Calculated properties

hexagonal graphite (carbon), P(C) defect (site 1 of 2), substituted fraction x = 1/36 by RPBE (remark: doubtful: the moment doesn't fit the electron count, so bands are partly filled on this k-mesh) → net spin moment of the cell 0.656 μB, largest spin moment on one atom 0.068 μB